Simulation summary

formula & space group & functional & remark & E_form [eV atom⁻¹] \\
\hline
rhombohedral Li2TaVO6 & No. 148 & PW91 & doubtful: it includes the strain energy of another functional's geometry & -2.45 \\
hexagonal Au2CuSn3 & No. 194 & PBE & doubtful: it includes the strain energy of another functional's geometry & -0.08 \\
tetragonal ordered InSb0.5As0.5 & No. 99 & PBE+D3(BJ) & - & 0.02 \\
CuPt-ordered InGaSb2 & R3m & PET-OMat-S (machine-learned potential) & - & -0.11 \\
cubic AlBiO3 & - & r2SCAN & - & -2.19 \\
trigonal ordered SnS1.5Se0.5 & No. 156 & rev-vdW-DF2 & - & -0.46 \\
Pb2BiTaO6 & P4/mmm & PBEsol & - & -1.64 \\
orthorhombic MgHfTiO5 & No. 38 & PBE & doubtful: it includes the strain energy of another functional's geometry & -3.13 \\
tetragonal AgCuBr2 & No. 115 & vdW-DF-cx & - & -0.36 \\
monoclinic SnZn3O4 & No. 8 & PBE & - & -1.21 \\
rhombohedral W3Mn & No. 166 & vdW-DF-C09 & doubtful: it includes the strain energy of another functional's geometry & 0.12 \\
orthorhombic Sc2AlN3 & No. 71 & rVV10 & doubtful: it includes the strain energy of another functional's geometry & -1.68 \\
monoclinic Sc2FeAlO6 & No. 12 & WC & doubtful: it includes the strain energy of another functional's geometry & -2.69 \\
orthorhombic MnFe3 & No. 25 & PBE & - & 0.04 \\
monoclinic NbPtSe4 & No. 10 & r²SCAN+rVV10 & - & -0.57 \\
tetragonal Na5Sr2As3 & No. 139 & rSCAN & doubtful: it includes the strain energy of another functional's geometry & -0.73 \\
WNiSi & Amm2 & r2SCAN & doubtful: it includes the strain energy of another functional's geometry & -0.25 \\
Ru3Rh & P-6m2 & r2SCAN & - & 0.00 \\
tetragonal PbSn4S5 & No. 139 & PBEsol & - & -0.48 \\
tetragonal Ba2ScTaO6 & No. 123 & PBE & - & -3.13 \\
Sn2TiSiO8 & Cmm2 & PBEsol & - & -2.31 \\
tetragonal Cu2CdSiSe4 & No. 82 & PET-OMAD-S (machine-learned potential) & - & -0.35 \\
hexagonal ordered NbGe0.5Sn0.5 & No. 187 & r2SCAN & - & 1.03 \\
TiWCB & R3m & RPBE & - & -0.46 \\